An F atom (in F2Si; bonded to Si; one of 2 alike) of reacted SiF2 (inserted into a surface Si-O bond) on a-SiO₂ with OH coverage of 4.1 nm⁻² (coverage 0.69 per nm²) was studied in r2SCAN ΔSCF on r2SCAN+rVV10 geometries (remark: not checked against measurements; one small patch, and a learned potential made the glass; the surface is metastable, as it has a lower form; other products may be lower), where its core-level F 1s binding-energy shift (relative to F bonded to Si in gaseous SiF2) equals -0.88 eV, its initial-state part of the F 1s shift (relative to F bonded to Si in gaseous SiF2) equals -0.26 eV and its final-state (screening) part of the F 1s shift (relative to F bonded to Si in gaseous SiF2) equals -0.62 eV.
The F_O–In_Hf pair in monoclinic HfO₂ (charge 0, on the O site with 3 Hf at 2.04 to 2.14 Å, atom: F with 2 Hf at 2.13 to 2.15 Å, 1 In at 2.37 Å and 4 O at 2.56 to 2.70 Å, part of the defect) was studied in PBEsol ΔSCF on r2SCAN geometries (remark: such values missed their lab check, which had only other elements), where its core-level F 1s binding-energy shift (relative to F on O's site at charge +1) equals -0.58 eV.